Simulation summary

Within r²SCAN, orthorhombic SnAg₈Se₆ is found to have an electric field gradient (EFG) V_zz at tin nuclei of 2.96 ×10²¹ V/m² and an asymmetry parameter of the electric field gradient at Sn of 0.03.

Within r²SCAN, Cu₂CaS₂ in P3̄m1 is found to have an electric field gradient (EFG) V_zz at calcium nuclei of -0.24 ×10²¹ V/m², an asymmetry parameter of the electric field gradient at Ca of 0.00, a Ca quadrupolar coupling constant C_Q (absolute value) of 0.238 MHz, a highest zero-field quadrupole resonance frequency of the Ca nuclei of 0.051 MHz, an electric field gradient (EFG) V_zz at copper nuclei of 1.01 ×10²¹ V/m² and an asymmetry parameter of the electric field gradient at Cu of 0.00.

Within r2SCAN+rVV10, TiFr₂As₂ in Ibam is found to have an electric field gradient (EFG) V_zz at arsenic nuclei of 9.48 ×10²¹ V/m², an asymmetry parameter of the electric field gradient at As of 0.29, an As quadrupolar coupling constant C_Q (absolute value) of 71.3 MHz and a highest zero-field quadrupole resonance frequency of the As nuclei of 36.1 MHz.

YMg5Ni in Cmcm was studied in r²SCAN, where its electric field gradient (EFG) V_zz at yttrium nuclei equals 5.87 ×10²¹ V/m², its asymmetry parameter of the electric field gradient at Y equals 0.10, its electric field gradient (EFG) V_zz at nickel nuclei equals 1.89 ×10²¹ V/m², its asymmetry parameter of the electric field gradient at Ni equals 0.62, its Ni quadrupolar coupling constant C_Q (absolute value) equals 7.41 MHz and its highest zero-field quadrupole resonance frequency of the Ni nuclei equals 3.94 MHz.

Within r²SCAN, TlAgB₂F₈ in R3̄ is found to have an electric field gradient (EFG) V_zz at thallium nuclei of 0.096 ×10²¹ V/m², an asymmetry parameter of the electric field gradient at Tl of 0.00, an electric field gradient (EFG) V_zz at silver nuclei of 0.191 ×10²¹ V/m², an asymmetry parameter of the electric field gradient at Ag of 0.00, an electric field gradient (EFG) V_zz at boron nuclei of 0.034 ×10²¹ V/m² and an asymmetry parameter of the electric field gradient at B of 0.00.

Within r²SCAN, Ga₂FeV₃ in Cmmm is found to have an electric field gradient (EFG) V_zz at iron nuclei of -7.14 ×10²¹ V/m² and an asymmetry parameter of the electric field gradient at Fe of 0.28.

Within r2SCAN+rVV10, LiAgCaI4 in Imma is found to have an electric field gradient (EFG) V_zz at calcium nuclei of -0.57 ×10²¹ V/m², an asymmetry parameter of the electric field gradient at Ca of 0.09, a Ca quadrupolar coupling constant C_Q (absolute value) of 0.560 MHz and a highest zero-field quadrupole resonance frequency of the Ca nuclei of 0.120 MHz.

Na2LiPaSe4 in P2/m was studied in r2SCAN+rVV10, where its electric field gradient (EFG) V_zz at lithium nuclei equals 0.014 ×10²¹ V/m², its asymmetry parameter of the electric field gradient at Li equals 0.76, its Li quadrupolar coupling constant C_Q (absolute value) equals 0.013 MHz, its highest zero-field quadrupole resonance frequency of the Li nuclei equals 0.007 MHz, its electric field gradient (EFG) V_zz at protactinium nuclei equals -22.5 ×10²¹ V/m² and its asymmetry parameter of the electric field gradient at Pa equals 0.79.

Pt6GaSn in P4/mmm was studied in r²SCAN, where its electric field gradient (EFG) V_zz at gallium nuclei equals -0.71 ×10²¹ V/m², its asymmetry parameter of the electric field gradient at Ga equals 0.00, its Ga quadrupolar coupling constant C_Q (absolute value) equals 2.94 MHz, its highest zero-field quadrupole resonance frequency of the Ga nuclei equals 1.47 MHz, its electric field gradient (EFG) V_zz at tin nuclei equals 2.04 ×10²¹ V/m² and its asymmetry parameter of the electric field gradient at Sn equals 0.00.

Rh₂La₃Ge₇ in Cmmm was studied in r²SCAN, where its electric field gradient (EFG) V_zz at rhodium nuclei equals -2.74 ×10²¹ V/m² and its asymmetry parameter of the electric field gradient at Rh equals 0.13.

LaAs3S6 in P21/m was studied in r2SCAN+rVV10, where its electric field gradient (EFG) V_zz at lanthanum nuclei equals -5.59 ×10²¹ V/m², its asymmetry parameter of the electric field gradient at La equals 0.99, its La quadrupolar coupling constant C_Q (absolute value) equals 27.8 MHz and its highest zero-field quadrupole resonance frequency of the La nuclei equals 5.33 MHz.

PdSe in P6₃/mmc was studied in r²SCAN, where its electric field gradient (EFG) V_zz at selenium nuclei equals -1.93 ×10²¹ V/m² and its asymmetry parameter of the electric field gradient at Se equals 0.00.

LuPb₄Sb₃O₁₃ in R3m was studied in r²SCAN, where its electric field gradient (EFG) V_zz at lutetium nuclei equals 8.13 ×10²¹ V/m², its asymmetry parameter of the electric field gradient at Lu equals 0.00, its Lu quadrupolar coupling constant C_Q (absolute value) equals 686 MHz, its highest zero-field quadrupole resonance frequency of the Lu nuclei equals 147 MHz, its electric field gradient (EFG) V_zz at antimony nuclei equals -13.2 ×10²¹ V/m² and its asymmetry parameter of the electric field gradient at Sb equals 0.00.

Within r²SCAN, Ir₃Sc in I4/mmm is found to have an electric field gradient (EFG) V_zz at scandium nuclei of -0.10 ×10²¹ V/m², an asymmetry parameter of the electric field gradient at Sc of 0.00, a Sc quadrupolar coupling constant C_Q (absolute value) of 0.514 MHz and a highest zero-field quadrupole resonance frequency of the Sc nuclei of 0.110 MHz.

Zr5Ga2Se2 in Cmce was studied in r²SCAN, where its electric field gradient (EFG) V_zz at gallium nuclei equals 3.34 ×10²¹ V/m², its asymmetry parameter of the electric field gradient at Ga equals 0.14, its Ga quadrupolar coupling constant C_Q (absolute value) equals 13.8 MHz, its highest zero-field quadrupole resonance frequency of the Ga nuclei equals 6.92 MHz, its electric field gradient (EFG) V_zz at selenium nuclei equals 1.86 ×10²¹ V/m² and its asymmetry parameter of the electric field gradient at Se equals 0.71.

Within r2SCAN+rVV10, C₈H₁₄O₂N₂ in P1̄ is found to have an electric field gradient (EFG) V_zz at oxygen nuclei of -13.1 ×10²¹ V/m², an asymmetry parameter of the electric field gradient at O of 0.57, an O quadrupolar coupling constant C_Q (absolute value) of 8.13 MHz, a highest zero-field quadrupole resonance frequency of the O nuclei of 2.31 MHz, an electric field gradient (EFG) V_zz at nitrogen nuclei of -6.79 ×10²¹ V/m² and an asymmetry parameter of the electric field gradient at N of 0.40.

GdSeO₄Cl in C2/m was studied in r²SCAN, where its electric field gradient (EFG) V_zz at chlorine nuclei equals 4.23 ×10²¹ V/m², its asymmetry parameter of the electric field gradient at Cl equals 0.59, its Cl quadrupolar coupling constant C_Q (absolute value) equals 8.36 MHz and its highest zero-field quadrupole resonance frequency of the Cl nuclei equals 4.42 MHz.

Cr3GaC in Pm-3m was studied in r²SCAN, where its electric field gradient (EFG) V_zz at chromium nuclei equals -7.25 ×10²¹ V/m², its asymmetry parameter of the electric field gradient at Cr equals 0.00, its Cr quadrupolar coupling constant C_Q (absolute value) equals 26.3 MHz, its highest zero-field quadrupole resonance frequency of the Cr nuclei equals 13.1 MHz, its electric field gradient (EFG) V_zz at gallium nuclei equals 0.00 ×10²¹ V/m² and its electric field gradient (EFG) V_zz at carbon nuclei equals 0.00 ×10²¹ V/m².

CaAuZnSi2 in I-4m2 was studied in r²SCAN, where its electric field gradient (EFG) V_zz at calcium nuclei equals 0.40 ×10²¹ V/m², its asymmetry parameter of the electric field gradient at Ca equals 0.00, its Ca quadrupolar coupling constant C_Q (absolute value) equals 0.397 MHz, its highest zero-field quadrupole resonance frequency of the Ca nuclei equals 0.085 MHz, its electric field gradient (EFG) V_zz at zinc nuclei equals -3.35 ×10²¹ V/m² and its asymmetry parameter of the electric field gradient at Zn equals 0.00.

Within r²SCAN, Rh₂NbMg₂ in Cmmm is found to have an electric field gradient (EFG) V_zz at magnesium nuclei of 0.63 ×10²¹ V/m², an asymmetry parameter of the electric field gradient at Mg of 0.80, a Mg quadrupolar coupling constant C_Q (absolute value) of 3.04 MHz, a highest zero-field quadrupole resonance frequency of the Mg nuclei of 0.830 MHz, an electric field gradient (EFG) V_zz at niobium nuclei of 0.92 ×10²¹ V/m² and an asymmetry parameter of the electric field gradient at Nb of 0.30.

Within r2SCAN+rVV10, HfCl4 in C2/c is found to have an electric field gradient (EFG) V_zz at hafnium nuclei of -9.29 ×10²¹ V/m², an asymmetry parameter of the electric field gradient at Hf of 0.26, a Hf quadrupolar coupling constant C_Q (absolute value) of 757 MHz and a highest zero-field quadrupole resonance frequency of the Hf nuclei of 161 MHz.

Within r2SCAN+rVV10, RhPdTe₆ in R3̄ is found to have an electric field gradient (EFG) V_zz at tellurium nuclei of -18.0 ×10²¹ V/m² and an asymmetry parameter of the electric field gradient at Te of 0.59.

Within r²SCAN, Zn₆Ni₅Co in Cmmm is found to have an electric field gradient (EFG) V_zz at cobalt nuclei of 2.82 ×10²¹ V/m², an asymmetry parameter of the electric field gradient at Co of 0.10, a Co quadrupolar coupling constant C_Q (absolute value) of 28.7 MHz and a highest zero-field quadrupole resonance frequency of the Co nuclei of 6.14 MHz.

Within r²SCAN, W₂GaCuO₈ in C2/c is found to have an electric field gradient (EFG) V_zz at copper nuclei of -0.83 ×10²¹ V/m², an asymmetry parameter of the electric field gradient at Cu of 0.34, a Cu quadrupolar coupling constant C_Q (absolute value) of 4.43 MHz, a highest zero-field quadrupole resonance frequency of the Cu nuclei of 2.26 MHz, an electric field gradient (EFG) V_zz at gallium nuclei of 2.35 ×10²¹ V/m² and an asymmetry parameter of the electric field gradient at Ga of 0.28.